Calculated properties

DFT-PBEsol run on CoFeNiPt (space group No. 47), uniaxial strain ε = +0.5% along [010] finished: DOS near E_F (about ±0.2 eV) = 0.756 states/eV per atom, average Fermi velocity = 3.602 10⁵ m/s, spin polarization near the Fermi level = -39.14 %, maximum spin magnetic moment on a single atom = 2.849 μ_B, strain energy E_s = 0.152 meV atom⁻¹, σ (uniaxial, tension positive) = 0.893 GPa
optB86b-vdW run on MoMn2Al5 (space group I4/mmm), -4.5% uniaxial strain along [100] finished: DOS near E_F (about ±0.2 eV) = 0.578 states/eV per atom, spin polarization near the Fermi level = -0.97 %, maximum spin magnetic moment on a single atom = 2.186 μ_B
N12 run on Sc2InS (space group R3m), +2.25% shear strain between [0001] and [1-100] finished: DOS near E_F (about ±0.2 eV) = 0.557 states/eV per atom, average Fermi velocity = 3.480 10⁵ m/s, strain energy E_s = 1.849 meV atom⁻¹, τ = 1.325 GPa
DFT-PBEsol run on TiNbGe2Si2 (space group F222) finished: DOS near E_F (about ±0.2 eV) = 0.282 states/eV per atom, VRH shear modulus G = 116.5 GPa, Young's modulus E in the Hill approximation = 279.9 GPa, ν_VRH = 0.202, longitudinal sound speed in the polycrystalline material = 6.994 km/s, v_t (polycrystal) = 4.276 km/s
DFT-HSE06 run on ThPb (space group I41/amd) finished: DOS near E_F (about ±0.2 eV) = 0.689 states/eV per atom, average Fermi velocity = 5.170 10⁵ m/s
DFT-PBEsol run on Ag2Ba2Pd2Sb3 (space group No. 119) finished: DOS near E_F (about ±0.2 eV) = 0.217 states/eV per atom, VRH shear modulus G = 26.58 GPa, Young's modulus E in the Hill approximation = 69.75 GPa, c11 = 105.2 GPa, c12 = 32.75 GPa, c13 = 45.22 GPa
DFT-r2SCAN run on CrCu5 (space group P4/mmm) (remark: not the ground state; doubtful) finished: DOS near E_F (about ±0.2 eV) = 0.530 states/eV per atom
DFT-PBEsol run on PdSb3Sc2 (space group No. 115), under biaxial strain of +0.75% in the (001) plane finished: DOS near E_F (about ±0.2 eV) = 0.674 states/eV per atom, strain energy E_s = 1.173 meV atom⁻¹, mean in-plane stress (negative in compression) = 0.972 GPa
DFT (LDA) run on Os2Sc (space group No. 227) finished: DOS near E_F (about ±0.2 eV) = 0.973 states/eV per atom
LDA (VWN) run on GeSiY2 (space group No. 38) finished: DOS near E_F (about ±0.2 eV) = 0.518 states/eV per atom, average Fermi velocity = 4.344 10⁵ m/s
SCAN run on Re3Ir (space group Pm-3m), -1% biaxial strain in the (001) plane finished: DOS near E_F (about ±0.2 eV) = 0.650 states/eV per atom, average Fermi velocity = 6.178 10⁵ m/s, strain energy E_s = 5.529 meV atom⁻¹, mean in-plane stress (negative in compression) = -6.529 GPa
DFT-r2SCAN run on HfPd (space group No. 129), under biaxial strain of +3% in the (110) plane finished: DOS near E_F (about ±0.2 eV) = 0.849 states/eV per atom, average Fermi velocity = 2.362 10⁵ m/s, strain energy E_s = 26.53 meV atom⁻¹, mean in-plane stress (negative in compression) = 7.159 GPa
DFT-HSE06 run on Hf2NOZr6 (space group No. 225) finished: DOS near E_F (about ±0.2 eV) = 0.624 states/eV per atom
HSE06+D3(BJ) run on YAlI (space group P-3m1) finished: DOS near E_F (about ±0.2 eV) = 0.258 states/eV per atom
MS-B86bl run on Lu4ScTl5 (space group No. 123) finished: DOS near E_F (about ±0.2 eV) = 0.793 states/eV per atom
r2SCAN+SOC run on LuIrAl (space group P-62m), -2.4% biaxial strain in the (0001) plane finished: DOS near E_F (about ±0.2 eV) = 0.674 states/eV per atom, strain energy E_s = 4.310 meV atom⁻¹, mean in-plane stress (negative in compression) = -1.796 GPa
SCAN run on AsTaTe (space group No. 129), in the TaAsSe lattice finished: DOS near E_F (about ±0.2 eV) = 0.713 states/eV per atom
BLYP run on BiPd2Te (space group No. 187), uniaxial strain ε = +1.2% along [1-100] finished: DOS near E_F (about ±0.2 eV) = 0.509 states/eV per atom, average Fermi velocity = 5.855 10⁵ m/s
HSE03 run on A15 Mo3Pt finished: DOS near E_F (about ±0.2 eV) = 0.723 states/eV per atom
r2SCAN+SOC run on CoGa3Ni2 (space group No. 123) finished: DOS near E_F (about ±0.2 eV) = 0.485 states/eV per atom
DFT-r2SCAN run on AsAu3O6 (space group No. 65) finished: DOS near E_F (about ±0.2 eV) = 0.453 states/eV per atom
DFT-r2SCAN run on Fe6Si (space group R-3m), at 7.5 GPa finished: DOS near E_F (about ±0.2 eV) = 0.593 states/eV per atom, spin polarization near the Fermi level = -35.99 %, maximum spin magnetic moment on a single atom = 2.510 μ_B
HSEsol run on MgScTa (space group I4mm) finished: DOS near E_F (about ±0.2 eV) = 0.348 states/eV per atom, average Fermi velocity = 3.858 10⁵ m/s
DFT (LDA) run on Al4Mo2NbPt2 (space group No. 21), at p = 4 GPa finished: DOS near E_F (about ±0.2 eV) = 0.781 states/eV per atom